DFT results

| formula | space group | functional | magnetic moment [μ_B/atom] |
|---|---|---|---|
| Y2Co3GaO8 | P-1 | DFT (r2SCAN) | 0.00 |